Calculated properties

Q: What does PBEsol give for Ti3Ta3C4N2 (space group P4mm, #99)?
A: The bulk elastic modulus is 314 GPa.

Q: What does PBEsol give for Hf3TiRh2 (space group P4/mmm)?
A: The bulk elastic modulus is 159 GPa.